We ran DFT (r2SCAN) on hexagonal S2ScTl (space group P6_3/mmc, No. 194) (+3.6% shear strain between [0001] and [1-100]) (remark: doubtful) and found that its effective mass of electrons is 1.01 m_e.